Computed values

| Crystal | Symmetry | Case | Theory | Remark | Surface formation energy [J/m2] |
|---|---|---|---|---|---|
| monoclinic FeCrSi₂ | #4 | (001) facet, 9.0 Å film | MACE-MPA-0 (machine-learned potential) | - | 2.57 |
| orthorhombic HfMo | #65 | (010) facet, 12.3 Å film | SevenNet-l3i5 (machine-learned potential) | - | 1.12 |
| rock-salt NaF | - | (001) facet, 11.6 Å film | SCAN | doubtful: it includes the strain energy of another functional's geometry | 0.40 |
| AlB2-type NbB2 | P6/mmm | (10-11) surface, 16.6 Å film | PET-OMat-S (machine-learned potential) | - | 1.87 |